Formula  Space group  System  Functional  Average Mössbauer isomer shift (IS) referenced to InSb [mm/s]
Ni₅BaSb₃  Cmcm, #63  Mössbauer signal from 121Sb nuclei  r2SCAN meta-GGA  1.99
MnNi₃Na₆Sb₂O₁₂  P2, #3  Mössbauer signal from 121Sb nuclei  r2SCAN meta-GGA  7.19